At the HSE06 hybrid DFT level, a neutral Zn-on-Tl antisite in LiTlZnSe$_2$ (C2/m, no. 12) (30-atom simulation cell) shows a calculated largest spacing between adjacent energy levels near the Fermi level of 1.368 eV and a calculated occupied-unoccupied gap of 0.000 eV.
According to GGA-PBEsol, the (111) surface of La2NiGa6 (Fm-3m) (15.3 Å film) has an electronic DOS in a window of about ±0.2 eV centered on the Fermi energy of 0.426 states/eV per atom.
According to r2SCAN meta-GGA, a neutral Nb vacancy in TaNbMo2C3 (R3m) (28-atom cell) has an average outward displacement of the defect's nearest neighbors of 0.030 Å and a maximum host-atom displacement of 0.075 Å.
At the GGA-PBEsol level, SnSi$_3$Ge$_2$C$_2$ (Pm, no. 6) (remark: doubtful) shows an electronic DOS in a window of about ±0.4 eV centered on the Fermi energy of 0.298 states/eV per atom.
According to r2SCAN meta-GGA, Pb on the Ga site in Sr$_3$Ga$_3$Ge$_2$TaO$_{14}$ (P321, no. 150) (1 in every 6 substituted) has a substitution energy of 4.07 eV.
According to MACE-MPA-0 (machine-learned potential), Sc$_4$Co$_3$Ga (P4/mmm, no. 123) has a mean atomic volume of 16.2 A^3/atom.
According to HSE06 hybrid DFT, a neutral vacant Al site (site 1 of 4) in Mg$_3$LaAl$_8$ (P3, no. 143) (36-atom simulation cell) has an electronic DOS in a window of about ±0.4 eV centered on the Fermi energy of 0.380 states/eV per atom.
At the WC level, a (001)-oriented surface of CdAs$_2$ (P4$_1$2$_1$2, no. 92) (10.3 Å thick film) shows an electron affinity of 3.41 eV.